Simulation summary

| Formula | Space group | Method | Remark | Elastic Debye temperature [K] |
|---|---|---|---|---|
| Ba2 Pd1 Sr3 | Immm | PBEsol | - | 140.5 |
| Ag4 Ti1 | Immm | PBEsol | doubtful: it relaxed to a cell whose proportions differ from the given one's by over 8% | 277.4 |
| IrCo2Cu2Al5 | C2/m | PBEsol | - | 470.2 |
| Ir1 Mo3 Ta4 | Pmmm | HSE06 | - | 347.8 |
| Ag1 Ba2 Li1 P2 | P-6m2 | PBEsol | - | 293.8 |
| VRu3Te6 | R-3 | PBEsol | - | 297.6 |
| Pb3P2Se6 | P-3 | PBEsol | - | 145.0 |
| Co4 Ni2 Pd1 Pt5 | P1 | SevenNet-l3i5 (machine-learned potential) | - | 298.0 |